Simulation summary

formula, case, theory, remark, "energy of reactive adsorption from the gas phase, negative for exothermic adsorption [eV]"
H2S adsorbed on bare Rh(111), "coverage 1.01 per nm², reacted: split into S (on Rh) and 2 × H (on Rh), 2 S-H bonds opened", r²SCAN+rVV10, this method missed its lab check; other products may be lower, -3.65